| Crystal | Case | Theory | Remark | Result |
|---|---|---|---|---|
| AlN, layered hexagonal, buckling suppressed by constraint, La dopant on 8.33% of cation sites | in-plane lattice fixed to that of wurtzite (0001) at -1% biaxial strain, one Al44La4N48 special quasirandom structure | r2SCAN | the same calculation in HSE06 missed its lab check | calculated band gap (counting any defect levels) 3.1 eV |
| rock salt AlN with Mg on 8.33% of the cation sites and Zr on 8.33% of the cation sites | stress-free, one quasi-random Al40Mg4Zr4N48 cell | HSE06 on r2SCAN+rVV10 geometries | this method missed its lab check | calculated band gap (counting any defect levels) 3.0 eV |
| zb-GaN:Ti with Ti on 18.8% of cation sites and compensating cation vacancies on 6.25% | relaxed lattice parameters and positions (zero stress), one Ga36Ti9N48 SQS, no configurational averaging | r2SCAN+rVV10 | the same calculation in HSE06 missed its lab check | calculated band gap (counting any defect levels) 1.8 eV |
| perovskite modification of BaSnO3 | (001) epilayer with -3% biaxial strain, sp. gr. I4/mcm | HSE06 on r2SCAN+rVV10 geometries | not checked against measurements | calculated band gap 3.2 eV |
| B1 MgO | strained (001) film, lattice-matched in plane to VN, I4/mmm structure | HSE06 on r2SCAN+rVV10 geometries | not checked against measurements | calculated band gap 6.9 eV |
| antipolar orthorhombic (Pbca) ZrO2 with Sc on 6.25% of the cation sites, compensating vacancies on 1.56% of the O sites and uncompensated vacancies on 1.56% of the O sites | stress-free, one quasi-random Zr30Sc2O62 cell | LDA | not checked against measurements | calculated band gap (counting any defect levels) 1.2 eV |
| polar orthorhombic (Pca21) Hf0.5Zr0.5O2 with Ni on 9.38% of the cation sites and compensating vacancies on 4.69% of the O sites | relaxed lattice parameters and positions (zero stress), one Zr15Hf14Ni3O61 SQS, no configurational averaging | r2SCAN | not checked against measurements | calculated band gap (counting any defect levels) 1.9 eV |
| wurtzite AlN co-doped with Ca (8.33% of cation sites) and Zr (8.33% of cation sites) | (0001) film, biaxial strain ε = -1%, one quasi-random cation arrangement in an Al40Ca4Zr4N48 cell | PBEsol | the same calculation in HSE06 missed its lab check | calculated band gap (counting any defect levels) 2.3 eV |
| perovskite CaTiO3 with 6 Ca replaced by Y and 6 Ti by Al in a supercell of 8 formula units | one quasi-random cell, stress-free, space group Pm | HSE06 on r2SCAN+rVV10 geometries | not checked against measurements | calculated band gap 4.7 eV |
| zinc blende Al0.67Sc0.33N with La on 4.17% of the cation sites | stress-free, one quasi-random Al30Sc16La2N48 cell | HSE06 on r2SCAN+rVV10 geometries | this method missed its lab check | calculated band gap (counting any defect levels) 3.5 eV |
| AlN, layered hexagonal, buckling suppressed by constraint, Sc dopant on 25% of cation sites | in-plane lattice fixed to that of wurtzite (0001) at 0% biaxial strain, one Al36Sc12N48 special quasirandom structure | HSE06 on r2SCAN+rVV10 geometries | this method missed its lab check | calculated band gap (counting any defect levels) 2.8 eV |
| bilayer WSe2 (bottom)/MoSSe (top, Se-Mo-S going up) with stacking sequence AbA CaC | bottom-up stacking notation, uppercase anions, strained into a commensurate 1×1 cell | HSE06 on r2SCAN+rVV10 geometries | not checked against measurements | calculated band gap 1.6 eV |